An O atom (bonded to 2 In and 1 Ga at 1.82 to 2.08 Å) in amorphous multicomponent oxide with In, Ga and Zn cations in a mole ratio of 2:1:1 (quenched structure 4, no defects) was studied in HSE06 on r2SCAN geometries (remark: such values missed their lab check; a learned potential made the glass), where its C_Q (e²qQ/h) of ¹⁷O equals 3.85 MHz. An O atom (bonded to 2 In and 1 Zn at 1.96 to 2.14 Å) in amorphous In-Zn oxide (In:Zn = 1:1) (defect-free, quenched sample 1) was studied in LAK on r2SCAN geometries (remark: such values missed their lab check; a learned potential made the glass), where its C_Q (e²qQ/h) of ¹⁷O equals 3.93 MHz. Within r2SCAN, an O atom (bonded to 2 In and 1 Ga; 2.90 Å from the defect) at interstitial H (charge -1; as H on metal; nearest metals In at 1.9 Å, Zn at 1.9 Å, Zn at 2.5 Å, In at 3.2 Å and In at 3.3 Å) in amorphous InGaZnO4 (cooled at 3 K/ps) (remark: such values missed their lab check; a learned potential made the glass; usually not the lowest form at this charge; includes a lasting rearrangement of the glass) is found to have a C_Q (e²qQ/h) of ¹⁷O of 3.89 MHz and a quadrupole asymmetry parameter η of 0.23. Within HSE06 on r2SCAN geometries, an O atom (bonded to 2 In, 1 Ga and 1 Zn; 3.59 Å from the defect) at interstitial H (charge +1; as a hydroxyl; nearest metals Ga at 2.4 Å, In at 2.6 Å, In at 2.6 Å, In at 2.9 Å and Ga at 3.2 Å) in amorphous multicomponent oxide with In, Ga and Zn cations in a mole ratio of 4:1:1 (remark: such values missed their lab check; a learned potential made the glass) is found to have a C_Q (e²qQ/h) of ¹⁷O of 2.04 MHz. Within HSE06 on r2SCAN geometries, an O atom (bonded to 1 In and 3 Zn; 3.38 Å from the defect) at interstitial H (charge -1; as a hydroxyl; nearest metals Zn at 2.2 Å, Zn at 2.4 Å, Zn at 2.4 Å, Ga at 2.6 Å and In at 2.9 Å) in amorphous In-Ga-Zn oxide (In:Ga:Zn = 1:1:4) (remark: such values missed their lab check; a learned potential made the glass; it may ionize in a larger cell; metals trap two of the electrons, and in HSE06 such forms are almost never as stable as charge +1; the sign means little, as η is near 1) is found to have a C_Q (e²qQ/h) of ¹⁷O of -3.09 MHz. Within LAK on r2SCAN geometries, an O atom (bonded to 3 In; 3.61 Å from the defect) at an O vacancy holding two H (charge +2; as one H on metal and a hydroxyl; the missing O was bonded to 4 In; nearest metals In at 2.1 Å, In at 2.2 Å, In at 2.7 Å, In at 3.1 Å and In at 3.5 Å) in amorphous In-Zn oxide (In:Zn = 2:1) (remark: such values missed their lab check; a learned potential made the glass) is found to have a C_Q (e²qQ/h) of ¹⁷O of 1.91 MHz. Within r2SCAN, an O atom (bonded to 2 Ga and 1 Zn; 2.92 Å from the defect) at an O vacancy (charge 0; the missing O was bonded to 3 Ga; nearest metals Ga at 1.6 Å, Ga at 1.8 Å, Ga at 2.4 Å, Zn at 2.7 Å and Ga at 3.5 Å) in amorphous multicomponent oxide with In, Ga and Zn cations in a mole ratio of 1:2:1 (remark: such values missed their lab check; a learned potential made the glass) is found to have a C_Q (e²qQ/h) of ¹⁷O of 4.72 MHz and a quadrupole asymmetry parameter η of 0.63. Within HSE06 on r2SCAN geometries, an O atom (bonded to 4 Zn at 1.90 to 2.03 Å) in amorphous multicomponent oxide with In, Ga and Zn cations in a mole ratio of 5:1:6 (quenched structure 2, no defects) (remark: such values missed their lab check; a learned potential made the glass) is found to have a C_Q (e²qQ/h) of ¹⁷O of -3.65 MHz. An O atom (bonded to 2 In and 1 Ga; 1.83 Å from the defect) at interstitial H (charge +1; as a hydroxyl; nearest metals In at 2.6 Å, In at 2.6 Å, In at 2.7 Å, Ga at 2.8 Å and In at 3.0 Å) in amorphous In-Ga-Zn oxide (In:Ga:Zn = 4:2:3) was studied in LAK on r2SCAN geometries (remark: such values missed their lab check; a learned potential made the glass), where its C_Q (e²qQ/h) of ¹⁷O equals 4.14 MHz. Within LAK on r2SCAN geometries, an O atom (bonded to 2 In, 1 Ga and 1 Zn; 3.06 Å from the defect) at an O vacancy (charge +2; the missing O was bonded to 2 In and 2 Zn; nearest metals Zn at 1.9 Å, In at 2.2 Å, In at 2.3 Å, Zn at 2.5 Å and In at 3.6 Å) in amorphous In-Ga-Zn oxide (In:Ga:Zn = 3:1:2) (remark: such values missed their lab check; a learned potential made the glass; the sign means little, as η is near 1) is found to have a C_Q (e²qQ/h) of ¹⁷O of 3.22 MHz. Within LAK on r2SCAN geometries, an O atom (bonded to 4 In; 2.63 Å from the defect) at an O vacancy holding one H (charge -1; as H on metal; the missing O was bonded to 3 In and 1 Ga; nearest metals In at 2.0 Å, Ga at 2.1 Å, In at 2.5 Å, In at 3.3 Å and In at 3.6 Å) in indium gallium oxide (amorphous, 3 In per 1 Ga) (remark: such values missed their lab check; a learned potential made the glass; it may ionize in a larger cell; metals trap two of the electrons, and in HSE06 such forms are almost never as stable as charge +1; includes a lasting rearrangement of the glass) is found to have a C_Q (e²qQ/h) of ¹⁷O of -2.24 MHz. Within HSE06 on r2SCAN geometries, an O atom (bonded to 3 Ga; 3.27 Å from the defect) at an O vacancy (charge 0; the missing O was bonded to 3 Ga; nearest metals Ga at 1.5 Å, Ga at 1.6 Å, Ga at 2.3 Å, In at 3.1 Å and Ga at 3.4 Å) in indium gallium oxide (amorphous, 1 In per 5 Ga) (remark: such values missed their lab check; a learned potential made the glass) is found to have a C_Q (e²qQ/h) of ¹⁷O of 4.71 MHz. Within r2SCAN, an O atom (bonded to 3 In and 1 Zn; to 3 In without the defect; 3.63 Å from the defect) at an O vacancy holding one H (charge +1; as H on metal; the missing O was bonded to 2 In, 1 Ga and 1 Zn; nearest metals Ga at 2.0 Å, In at 2.3 Å, In at 2.5 Å, Zn at 2.5 Å and In at 3.4 Å) in amorphous multicomponent oxide with In, Ga and Zn cations in a mole ratio of 5:1:3 (remark: such values missed their lab check; a learned potential made the glass; the sign means little, as η is near 1) is found to have a C_Q (e²qQ/h) of ¹⁷O of 2.34 MHz and a quadrupole asymmetry parameter η of 0.98. Within r2SCAN, an O atom (bonded to 2 Ga and 2 Zn; to 1 Ga and 2 Zn without the defect; 3.59 Å from the defect) at an O vacancy (charge +2; the missing O was bonded to 4 Zn; nearest metals Zn at 2.1 Å, Zn at 2.4 Å, Zn at 2.5 Å, Zn at 2.9 Å and Ga at 3.0 Å) in gallium zinc oxide (amorphous, 1 Ga per 2 Zn) (remark: such values missed their lab check; a learned potential made the glass; includes a lasting rearrangement of the glass) is found to have a C_Q (e²qQ/h) of ¹⁷O of 2.84 MHz and a quadrupole asymmetry parameter η of 0.78. Within HSE06 on r2SCAN geometries, an O atom (of a hydroxyl; neighbours In at 2.26 Å (which has 6 O), In at 2.32 Å (5 O), In at 2.41 Å (6 O); H at 0.990 Å; 0.99 Å from the defect) at interstitial H (charge +1; as a hydroxyl; nearest metals In at 2.6 Å, In at 2.7 Å, In at 2.9 Å, In at 3.0 Å and In at 3.2 Å) in amorphous In-Zn oxide (In:Zn = 5:1) (remark: such values missed their lab check; a learned potential made the glass; the sign means little, as η is near 1) is found to have a C_Q (e²qQ/h) of ¹⁷O of -4.69 MHz and a quadrupole asymmetry parameter η of 0.97. An O atom (bonded to 2 In and 2 Zn; 2.91 Å from the defect) at an O vacancy (charge +2; the missing O was bonded to 3 In; nearest metals In at 2.5 Å, In at 2.5 Å, In at 2.5 Å, In at 3.3 Å and Zn at 3.4 Å) in amorphous multicomponent oxide with In, Ga and Zn cations in a mole ratio of 2:1:2 was studied in HSE06 on r2SCAN geometries (remark: such values missed their lab check; a learned potential made the glass; includes a lasting rearrangement of the glass), where its C_Q (e²qQ/h) of ¹⁷O equals -2.02 MHz.